Computed values

Calculations on rhombohedral NbIn2LiO6 in R3, No. 146 with DFT-PBEsol yield a stiffness matrix element C13 of 39.89 GPa, a stiffness matrix element C33 of 115.4 GPa, a stiffness matrix element C44 of 35.48 GPa, a ν_VRH of 0.283, a longitudinal wave velocity of the polycrystalline aggregate of 5.061 km s⁻¹ and a transverse elastic wave velocity in the polycrystal of 2.784 km s⁻¹. With HSEsol, we obtain for tetragonal LiRh2Ti in P4/mmm, No. 123 a stiffness matrix element C13 of 88.77 GPa, a stiffness matrix element C33 of 259.7 GPa, a stiffness matrix element C44 of 59.88 GPa, a ν_VRH of 0.301, a longitudinal wave velocity of the polycrystalline aggregate of 5.606 km s⁻¹ and a transverse elastic wave velocity in the polycrystal of 2.993 km s⁻¹. With DFT (LDA), we obtain for rhombohedral MgCaSe2 in R-3m, No. 166 a stiffness matrix element C13 of 39.99 GPa, a stiffness matrix element C33 of 110.0 GPa, a stiffness matrix element C44 of 42.50 GPa, a ν_VRH of 0.246, a longitudinal wave velocity of the polycrystalline aggregate of 5.216 km s⁻¹ and a transverse elastic wave velocity in the polycrystal of 3.027 km s⁻¹. With DFT-PBEsol, we obtain for tetragonal InNi2Pt3 in P4/mmm, No. 123 a stiffness matrix element C13 of 208.5 GPa, a stiffness matrix element C33 of 232.6 GPa, a stiffness matrix element C44 of 89.84 GPa, a highest spin moment of any atom of 0.616 μB, a ν_VRH of 0.393 and a longitudinal wave velocity of the polycrystalline aggregate of 4.233 km s⁻¹. Calculations on tetragonal Pt2Zr in I4/mmm, No. 139 with DFT-PBEsol yield a stiffness matrix element C13 of 153.4 GPa, a stiffness matrix element C33 of 340.8 GPa, a stiffness matrix element C44 of 70.24 GPa, a polarization-averaged intraband plasma energy of 4.436 eV, a basal-plane Drude plasma energy ħω_p of 4.750 eV and an ω_p ∥ c of 3.729 eV. Calculations on rhombohedral SnSi6C7 in R3m, No. 160 with DFT-PBEsol yield a stiffness matrix element C13 of 62.02 GPa, a stiffness matrix element C33 of 504.0 GPa, a stiffness matrix element C44 of 132.2 GPa, a ν_VRH of 0.190, an empirically predicted hardness H_V of 24.13 GPa and a longitudinal wave velocity of the polycrystalline aggregate of 10.25 km s⁻¹. Calculations on tetragonal SnPb2CaTe4 in P4/mmm, No. 123 with DFT-PBEsol yield a stiffness matrix element C13 of 6.87 GPa, a stiffness matrix element C33 of 113.7 GPa, a stiffness matrix element C44 of 13.83 GPa, a ν_VRH of 0.254, a longitudinal wave velocity of the polycrystalline aggregate of 3.374 km s⁻¹ and a transverse elastic wave velocity in the polycrystal of 1.938 km s⁻¹. Calculations on Ge2O3 in R-3 with rVV10 yield a stiffness matrix element C13 of 15.47 GPa, a stiffness matrix element C33 of 31.01 GPa, a stiffness matrix element C44 of 7.81 GPa and a ν_VRH of 0.272. Calculations on hexagonal MgLiSb in P63mc, No. 186 with DFT-PBEsol yield a stiffness matrix element C13 of 16.85 GPa, a stiffness matrix element C33 of 43.84 GPa, a stiffness matrix element C44 of 15.04 GPa, a ν_VRH of 0.288, a longitudinal wave velocity of the polycrystalline aggregate of 3.970 km s⁻¹ and a transverse elastic wave velocity in the polycrystal of 2.166 km s⁻¹. With DFT-PBEsol, we obtain for tetragonal ZnCd2Mg3S6 in P-4m2, No. 115 a stiffness matrix element C13 of 54.28 GPa, a stiffness matrix element C33 of 76.24 GPa, a stiffness matrix element C44 of 27.72 GPa, a ν_VRH of 0.357, a longitudinal wave velocity of the polycrystalline aggregate of 5.084 km s⁻¹ and a transverse elastic wave velocity in the polycrystal of 2.395 km s⁻¹. Calculations on trigonal Sr2SI2 in P-3m1, No. 164 with DFT (LDA) yield a stiffness matrix element C13 of 13.07 GPa, a stiffness matrix element C33 of 30.30 GPa, a stiffness matrix element C44 of 7.74 GPa and a ν_VRH of 0.285. Calculations on tetragonal AlCuNiPd in I-4m2, No. 119 with DFT-PBEsol yield a stiffness matrix element C13 of 164.1 GPa, a stiffness matrix element C33 of 222.3 GPa, a stiffness matrix element C44 of 105.3 GPa, a polarization-averaged intraband plasma energy of 6.400 eV, a basal-plane Drude plasma energy ħω_p of 5.367 eV and an ω_p ∥ c of 8.078 eV.